DFT results

| Crystal | Symmetry | Functional | E_form [eV/atom] |
|---|---|---|---|
| yttrium cobalt chloride Y₇CoCl₁₂ | R-3 | r²SCAN+rVV10 | -2.23 |
| sodium neptunium bromide NaNpBr₄ | Imma | r²SCAN+rVV10 | -1.82 |
| K2AgVCl6 | I4/m | r²SCAN+U+rVV10 | -1.65 |
| CsPdF3 | Pm-3m | DFT-r2SCAN | -2.14 |
| CaRh2Ga2 | I4/mmm | DFT-r2SCAN | -0.78 |
| nickel gallium telluride Ni₆GaTe₂ | I4mm | DFT-r2SCAN | -0.20 |
| CuMg6ZnO8 | P4/mmm | DFT-r2SCAN | -2.49 |
| gadolinium palladium oxide GdPd₂O₄ | I4₁/a | DFT-r2SCAN | -1.76 |
| intermetallic Mg₈Au₆Al | R-3 | DFT-r2SCAN | -0.54 |
| Mn₈La₂₁C₁₂Sb₇ | Fm-3m | DFT-r2SCAN | -0.70 |
| intermetallic Ti₅AgGa₃ | P6₃/mcm | DFT-r2SCAN | -0.38 |
| magnesium copper silicide MgCu₁₄Si | Amm2 | DFT-r2SCAN | 0.00 |
| vanadium gold carbide V₂AuC | R-3m | DFT-r2SCAN | -0.43 |
| intermetallic CaLa₂Y₄ | R-3m | DFT-r2SCAN | 0.04 |
| Li3Ni4FeO8 | P-1 | r²SCAN+U | -1.54 |
| La2Pt5Al3 | Ibam | DFT-r2SCAN | -1.15 |